First-principles data

Formula & Case & Method & Remark & Result \\
\hline
bare (100) face of TiN & reaction [C4H9S]* + Hf(NMe2)4 → NMe2* + [C4H9S]Hf(NMe2)3 (Hf(NMe2)4 = tetrakis(dimethylamido)hafnium) at a full inhibitor layer of butanethiol (bound by BuSH → C4H9S* + ½ H2; 5.6 per nm²), lateral cell area: 1.78 nm² & r²SCAN+rVV10 & not checked against measurements; from a constrained structure, not a true saddle; its electronic state is in doubt; the reference layer relaxed to a lower form & energy barrier with respect to the adsorbed state 6.65 eV \\
otherwise H-covered 4H-SiC(0001) with bilayer steps & reaction CH3* + H* → CH2* + H2(g) (elimination from an adsorbed fragment; the group's H leaves with the other site's H) at an atom of a step's edge and the lower terrace's nearest (C-CH3 and Si-H), 2.62 nm² cell & rev-vdW-DF2//r²SCAN+rVV10 & not checked against measurements & activation barrier 3.27 eV; backward barrier from the adsorbed products 1.50 eV \\
hydroxylated (101) face of α-cristobalite (SiO$_2$) bearing 4.9 Q³ silanols per nm² & etch step (*O)HfF3 + HCl(g) → *OH + HfClF3(g) (HCl breaking the last Hf-O back bond; once the site has reacted with 2 HF; Hf in place of the reacting Si atom; the site also has a dative bond to *OH), periodic slab with a lateral area of 1.63 nm² & r²SCAN+rVV10 & this method missed its lab check on barriers; a higher saddle may lie on the way; the products lie above the transition state; the reference surface relaxed to a lower form; the saddle covers only a later part of the step & reaction barrier measured from the adsorbed initial state 0.54 eV; E(TS) − E(separated reactants) 0.15 eV; max(E$_{later}$ − E$_{earlier}$) over all pairs of states on the reaction pathway, desorption included 1.60 eV \\
clean Si$_{0.5}$Ge$_{0.5}$(001)-(2×1) surface of a layer commensurate with the silicon lattice (−2.0% in-plane strain) & reaction GeH4(g) → GeH3* + H* (dissociative adsorption) at the two atoms of one dimer (bare Si and bare Si), 2.36 nm² slab cell & rev-vdW-DF2//r²SCAN+rVV10 & r2SCAN+rVV10 missed its lab check on barriers; one random arrangement of the alloy & activation energy with respect to the adsorbed reactant 0.56 eV; apparent activation energy (TS relative to the separated reactants) 0.09 eV; reverse barrier 2.13 eV; effective energy barrier (largest climb from any state to any later state on the path) 0.56 eV \\
amorphous HfO2 with 6.7 OH per nm² & reaction O-H* + Ru(EtCp)(dmpd) → O-Ru(EtCp)* + Hdmpd (Ru(EtCp)(dmpd) = (2,4-dimethylpentadienyl)(ethylcyclopentadienyl)ruthenium), 1.19 nm² cell & HSE06-D3(BJ)//r²SCAN+rVV10 & r2SCAN+rVV10 missed its lab check on barriers; one patch of a glass that a learned potential made & energy barrier with respect to the adsorbed state 1.55 eV; apparent barrier (transition state vs. separated reactants) -0.09 eV \\
bare Mo(110) surface & reaction HfCp(NMe2)3 → C11H22HfN3* + H* (by C-H scission; HfCp(NMe2)3 = (cyclopentadienyl)tris(dimethylamido)hafnium), lateral cell area: 1.12 nm² & RPBE//r²SCAN+rVV10 & r2SCAN+rVV10 missed its lab check on barriers; crowded by its periodic images & energy barrier with respect to the adsorbed state 0.47 eV; apparent barrier (transition state vs. separated reactants) 0.84 eV \\
Cl-covered Si(111) with one adatom bound to each topmost Si & etch step (*Si)3SiCl + MeOH(g) → (*Si)3Si(OCH3) + HCl(g) (MeOH replacing Cl), periodic slab with a lateral area of 1.15 nm² & HSE06-D3(BJ)//r²SCAN+rVV10 & r2SCAN+rVV10 missed its lab check on barriers & reaction barrier measured from the adsorbed initial state 1.76 eV; E(TS) − E(separated reactants) 1.58 eV; backward barrier from the surface-bound products 1.62 eV; max(E$_{later}$ − E$_{earlier}$) over all pairs of states on the reaction pathway, desorption included 1.76 eV \\
otherwise H-covered Si(001)-2×1 & reaction Si2H6(g) → SiH3* + SiH3* (dissociative adsorption; SiH3 goes to the Sb atom and SiH3 to the Si atom) at the two atoms of one dimer (bare Si and bare Sb), 2.36 nm² cell & HSE06-D3(BJ)//r²SCAN+rVV10 & r2SCAN+rVV10 missed its lab check on barriers; other bonds change too; the surface rearranged as it relaxed & E$_a$ (relative to the path's starting point) 0.79 eV; apparent activation energy (TS relative to the separated reactants) 0.38 eV; reverse barrier 0.93 eV; effective energy barrier (largest climb from any state to any later state on the path) 0.79 eV \\
(0001)-oriented α-Al$_2$O$_3$ with a hydroxylated surface, 15.3 bridge-bonded OH per nm² & reaction O-H* + AlCl3 → O-AlCl2* + HCl (first ligand exchange), 1.37 nm² slab cell & r²SCAN+rVV10 & this method missed its lab check on barriers & activation energy with respect to the adsorbed reactant 1.12 eV; apparent activation energy (TS relative to the separated reactants) -1.86 eV; backward barrier from the adsorbed products 0.30 eV; max(E$_j$ − E$_i$) over all states i and later states j of the reaction path, including the desorbed state 1.38 eV \\
β-Si3N4(0001) with 6.0 NH2 and 6.0 NH per nm² & reaction N-Ti(NMe2)3* + NH3 → N-Ti(NH2)(NMe2)2* + HNMe2 (co-reactant's ligand exchange; following N-H* + Ti(NMe2)4 → N-Ti(NMe2)3* + HNMe2; the grafted Ti is bonded to one NH of the surface), 1.50 nm² cell & rev-vdW-DF2//r²SCAN+rVV10 & r2SCAN+rVV10 missed its lab check on barriers & activation energy with respect to the adsorbed reactant 0.79 eV; apparent activation energy (TS relative to the separated reactants) 0.47 eV; backward barrier from the adsorbed products 0.22 eV \\
bare WC(0001), ending in W & etch step NF3(g) → F (on 3 W) + NF2 (on 1 W) (NF3 breaking its N-F bond), 0.88 nm² cell & rev-vdW-DF2//r²SCAN+rVV10 & not checked against measurements & reaction barrier with respect to the adsorbed reactant -0.02 eV; energy of the transition state relative to the isolated reactants -0.50 eV; reverse barrier 3.43 eV; overall activation barrier (maximum energy increase from any state to a subsequent one) 0.00 eV \\
bare Ru(0001) surface & reaction MoO2Cl2 → MoO2Cl2* (between the inhibitors) at a full inhibitor layer of butanethiol (bound by BuSH → C4H9S* + ½ H2; 5.7 per nm²), less one molecule per cell,, lateral cell area: 1.57 nm² & r²SCAN+rVV10 & not checked against measurements; the adsorbed precursor is ionized, so this holds only at about one per cell; the top may be a constrained point on the way into the layer & energy barrier with respect to the adsorbed state 0.46 eV \\
amorphous MoO$_3$ slab with a surface OH density of 4.1 per nm², modeling the native oxide on molybdenum & reaction C3H9OSi* + H2O → C3H10OSi + OH* at a full inhibitor layer of (dimethylamino)trimethylsilane (bound by SiMe3(NMe2) + H* → SiC3H9* + C2H7N; 2.7 per nm²), lateral cell area: 1.46 nm² & ωB97M-V//r²SCAN+rVV10 & r2SCAN+rVV10 missed its lab check on layers' densities and losses; a higher saddle may lie on the way; one patch of a glass that a learned potential made & energy barrier with respect to the adsorbed state 0.63 eV; apparent barrier (transition state vs. separated reactants) 0.23 eV \\
otherwise H-covered InN(0001) & reaction Al(CH3)3(g) + NH2* → NH(Al(CH3)2)* + CH4(g) (exchange with a surface group; the two bonds swap partners) at a surface In atom, H on three top atoms in four, a neighbouring In bears H, 1.30 nm² cell & r²SCAN+rVV10 & not checked against measurements; other bonds change too; the surface rearranged as it relaxed & E$_a$ (relative to the path's starting point) 1.73 eV; apparent activation energy (TS relative to the separated reactants) -0.25 eV; backward barrier from the adsorbed products 1.17 eV \\
clean Si(001)-2×1 terminated by a monolayer of Ge & reaction Al (adatom) + Ge (top layer) → Al (top layer) + Ge (adatom) (an adatom's exchange into the top layer), 2.36 nm² slab cell & r²SCAN+rVV10 & not checked against measurements & activation barrier 0.64 eV; reverse barrier 0.49 eV \\
fluorinated wurtzite ZnO(10-10), with 11.9 F per nm² & ligand transfer F* + SiCl4 → Cl* + SiFCl3, which hands Cl to a top Zn atom (originally bonded to 4 F and 1 O; already with 1 Cl in place of as many F), 1.34 nm² cell & ωB97M-V//r²SCAN+rVV10 & r2SCAN+rVV10 missed its lab check on barriers; the surface is metastable, as it has a lower form & reaction barrier with respect to the adsorbed reactant 0.55 eV; energy of the transition state relative to the isolated reactants 0.01 eV; backward barrier from the adsorbed product state 1.49 eV; largest cumulative energy rise from any state to a later one on the reaction and desorption pathway 0.55 eV \\
bare Cu(111) surface & reaction MoCp2H2 → C10H11Mo* + H* (by C-H scission; MoCp2H2 = bis(cyclopentadienyl)dihydridomolybdenum), lateral cell area: 0.88 nm² & optB88-vdW//r²SCAN+rVV10 & r2SCAN+rVV10 missed its lab check on barriers & energy barrier with respect to the adsorbed state 0.96 eV; apparent barrier (transition state vs. separated reactants) -0.26 eV \\
fluorinated β-Ga2O3(010), with 2.9 terminal F and 8.7 bridging F per nm² & etch step HF(g) → F (on 1 Ga) + H (on 1 O) (HF splitting its H-F bond, starting over Ga and O), 1.37 nm² cell & RPBE//r²SCAN+rVV10 & not checked against measurements; a higher saddle may lie on the way; the surface is metastable, as it has a lower form & reaction barrier measured from the adsorbed initial state 1.06 eV; E(TS) − E(separated reactants) 0.34 eV; reverse barrier 0.28 eV \\
H-covered Ge(110) with one adatom bound to each topmost Ge & etch step (*Ge)(*GeH)2GeF + HF(g) + HF(g) → (*Ge)(*GeH)GeF2 + *GeH2 + HF(g) (HF breaking the Ge-Ge chain bond, with a second HF as the proton's relay), periodic slab with a lateral area of 1.36 nm² & r²SCAN+rVV10 & this method missed its lab check on barriers & reaction barrier measured from the adsorbed initial state 2.25 eV; E(TS) − E(separated reactants) 1.34 eV; backward barrier from the surface-bound products 1.34 eV \\
clean AlN(0001)-2×2 with Al adatoms & reaction GeH4(g) → GeH3* + H* (dissociative adsorption; GeH3 goes to the Al rest atom and H to the Al adatom) at an adatom and the nearest rest atom (bare Al and bare Al), 1.00 nm² cell & RPBE//r²SCAN+rVV10 & r2SCAN+rVV10 missed its lab check on barriers; one fragment hasn't reached its own site & activation energy with respect to the adsorbed reactant 0.18 eV; apparent activation energy (TS relative to the separated reactants) 0.24 eV; effective energy barrier (largest climb from any state to any later state on the path) 0.24 eV \\
bare Pt(111) surface & reaction MoCl5 → MoCl4* + Cl*, lateral cell area: 1.07 nm² & rev-vdW-DF2//r²SCAN+rVV10 & r2SCAN+rVV10 missed its lab check on barriers; includes a change of the surface's moments; its electronic state is in doubt & energy barrier with respect to the adsorbed state 0.16 eV \\
amorphous WO$_3$ slab with a surface OH density of 4.1 per nm², modeling the native oxide on tungsten & reaction HfCp2Cl2 → Hf(C5H5)2Cl* + Cl* (HfCp2Cl2 = dichlorobis(cyclopentadienyl)hafnium), lateral cell area: 1.46 nm² & rev-vdW-DF2//r²SCAN+rVV10 & r2SCAN+rVV10 missed its lab check on barriers; a lower path may exist; one patch of a glass that a learned potential made & energy barrier with respect to the adsorbed state 0.39 eV; apparent barrier (transition state vs. separated reactants) -0.50 eV \\
bare W(110) surface & reaction MoCl5 → MoCl4* + Cl*, lateral cell area: 1.13 nm² & rev-vdW-DF2//r²SCAN+rVV10 & r2SCAN+rVV10 missed its lab check on barriers; a lower, reacted state exists; its electronic state is in doubt & energy barrier with respect to the adsorbed state 0.05 eV \\
OH-covered Cu$_2$O(100) (5.6 bridging OH per nm²), a model for native Cu oxide & reaction O-H* + TiCl4 → O-TiCl3* + HCl, lateral cell area: 1.43 nm² & rev-vdW-DF2//r²SCAN+rVV10 & r2SCAN+rVV10 missed its lab check on barriers; includes a rearrangement of the surface & energy barrier with respect to the adsorbed state 0.52 eV \\